{"compound": "Ge2SnTiO6", "space_group": "P4/mmm", "method": "GGA-PBE", "electron effective mass m* [m0]": 0.29}
{"compound": "K2RbBiBr6", "space_group": "Fm-3m", "method": "optB86b-vdW", "calculated direct gap Eg,dir [eV]": 3.409}
{"compound": "ZnMgHg2Cd6Te10", "space_group": "Pm, #6", "system": "biaxially strained by -2% in the (001) plane", "method": "GGA-PBE", "energy relative to the unstrained structure [meV atom⁻¹]": 6.452, "mean biaxial stress (tension positive) [GPa]": -1.402}
{"compound": "Ga3AsSb2", "space_group": "Imm2, #44", "method": "GGA-PBEsol", "atomic volume [Å³/atom]": 26.6}